Computed values

GaCCl (P-3m1); rev-vdW-DF2; formation energy -0.18 eV/atom
NbAs2 (C2/m, No. 12); MACE-MPA-0 (machine-learned potential); formation energy -0.55 eV/atom
AlB2N2P (Cm); LDA (remark: doubtful: it includes the strain energy of another functional's geometry); formation energy -0.63 eV/atom
Ga2AlPAs2 (P3m1, No. 156); LDA (remark: doubtful: it includes the strain energy of another functional's geometry); formation energy -0.41 eV/atom
Ba2TiSnO6 (Fm-3m); revPBE; formation energy -2.54 eV/atom
Na4Bi3SbSe8 (R-3m, No. 166); revPBE+D3(BJ) (remark: doubtful: it includes the strain energy of another functional's geometry); formation energy -0.74 eV/atom
Bi4Sb4Se5STe6 (Pm, No. 6); PBE+D3(BJ); formation energy -0.27 eV/atom
YScSi2O7 (C2, No. 5); GGA-PBE (remark: doubtful: it includes the strain energy of another functional's geometry); formation energy -3.15 eV/atom
LiIr (P-6m2, No. 187); RPBE (remark: doubtful: it includes the strain energy of another functional's geometry); formation energy -0.23 eV/atom
HfSiO4 (I4_1/amd, No. 141); MACE-MPA-0+D3(BJ) (machine-learned potential); formation energy -3.45 eV/atom; vs measured: formation enthalpy -2050.6 kJ/mol (hafnon (zircon structure), 298 K, drop solution calorimetry)
Cu4SiGeO8 (I-4m2, No. 119); GGA-PBEsol; formation energy -1.16 eV/atom
chalcopyrite AgGaSe2; GGA-PBEsol; formation energy -0.41 eV/atom; vs measured: formation enthalpy -239.4 kJ/mol, or -0.6203 eV/atom (298 K, EMF)